Ba2NiGe (space group R3m, rhombohedral); PBEsol (remark: without LO-TO splitting); highest zone-center phonon frequency: 193 cm-1
CoCrP2 (space group Pmc21); PBEsol (remark: without LO-TO splitting); highest zone-center phonon frequency: 440 cm-1
Rh2Ni3 (space group R-3m, rhombohedral); PBEsol (remark: without LO-TO splitting); highest zone-center phonon frequency: 285 cm-1
Rh2Ni (space group Pmmn, orthorhombic); PBEsol (remark: without LO-TO splitting); highest zone-center phonon frequency: 246 cm-1
SrPt2ZnGe (space group I-4m2, tetragonal); PET-OMAD-S (machine-learned potential) (remark: without LO-TO splitting); highest zone-center phonon frequency: 207 cm-1
ZrRuPdGa (space group I-4m2, tetragonal); PET-OMat-S (machine-learned potential) (remark: without LO-TO splitting); highest zone-center phonon frequency: 213 cm-1
Sn4PtS8Se2 (space group Cm, monoclinic); PET-MAD-S 1.6+D3(BJ) (machine-learned potential) (remark: without LO-TO splitting); highest zone-center phonon frequency: 332 cm-1
Hf2Ga2Al (space group Fdd2, orthorhombic); PBEsol (remark: without LO-TO splitting); highest zone-center phonon frequency: 371 cm-1